Q: What does PET-MAD-S 1.6 (machine-learned potential) give for Ca2BiBr [R-3m]?
A: The lowest q = 0 optical phonon frequency ν_opt (minus sign if imaginary) is 51.04 cm^-1.

Task: estimate the DFT-LDA result for antiperovskite Ca3SnO [Pm-3m] (+1.5% biaxial strain in the (110) plane).
Answer: lowest q = 0 optical phonon frequency ν_opt (minus sign if imaginary) 107.5 cm^-1